Simulation summary

Crystal & Space group & System & Method & Result \\
\hline
Ba₂PtAuAs₂ (barium platinum gold arsenide) & P6̄m2 & - & PBE & elastic constant C33 80.54 GPa; elastic constant C44 23.81 GPa \\
ordered Ga₀.₅Al₀.₅P₀.₅Sb₀.₅ & R3m & neutral Ga_{Al}, 28-atom cell, μi = μi(pure element) & PET-OMAD-S (machine-learned potential) & formation energy 0.03 eV \\